First-principles data

crystal; method; remark; result
K0.5Ag0.5NbO3/AgNbO3 heterojunction, strained to SrTiO3 (001); a dielectric-dependent hybrid + SOC; -; "hole barrier from the first layer into the second -0.394 eV; theoretical first layer's gap 2.59 eV; theoretical second layer's gap 2.18 eV"
GaAsSb (Sb fraction 0.875)/Al0.25Ga0.75As0.3125Sb0.6875 heterojunction, strained to InAs0.09375P0.90625 (001); HSE06 + SOC; -; "hole barrier from the first layer into the second 0.278 eV; theoretical first layer's gap 0.646 eV"
β-In0.25Ga1.75O3/β-Al0.75Ga1.25O3 on β-Ga2O3(−201); a dielectric-dependent hybrid + SOC; this method failed a lab check: barrier for holes; hole barrier from the first layer into the second 0.243 eV
Ba0.5Sr0.5Sn0.5Ge0.5O3/Ba0.5Sr0.5TiO3 heterojunction, strained to Ba0.5Sr0.5Sn0.5Ge0.5O3 (001); a dielectric-dependent hybrid + SOC; -; "hole barrier from the first layer into the second -0.526 eV; theoretical first layer's gap 2.72 eV; theoretical second layer's gap 3.25 eV"
AlGaN (Al fraction 0.75)/AlN heterojunction, strained to AlN (0001); HSE06 + SOC; this method failed a lab check: barrier for holes; hole barrier from the first layer into the second 0.135 eV
MgSTe (Te fraction 0.5625)/AlPSb (Sb fraction 0.9375) heterojunction, strained to InAs (110); HSE06 + SOC; -; "hole barrier from the first layer into the second -1.50 eV; theoretical first layer's gap 2.82 eV; theoretical second layer's gap 1.42 eV"
In0.3125Al0.6875As0.3125Sb0.6875/In0.3125Ga0.6875As0.3125Sb0.6875 heterojunction, strained to InAs (110); HSE06 + SOC; -; "hole barrier from the first layer into the second -0.267 eV; theoretical first layer's gap 1.36 eV"
Cd0.25Zn0.75O/ZnO on ZnO(10−10); HSE06 + SOC; this method failed a lab check: barrier for holes; hole barrier from the first layer into the second 0.0228 eV